formula & space group & system & method & remark & surface energy σ [J/m^2] \\
\hline
Sn4Ni2Pd & No. 12 & (001) surface, 15.2 Å film & DFT (LDA) & doubtful: it includes the strain energy of another functional's geometry & 1.3 \\
Nb3WMo8 & Immm & (001) surface, 14.2 Å film & r2SCAN+SOC & doubtful: it includes the strain energy of another functional's geometry & 3.6 \\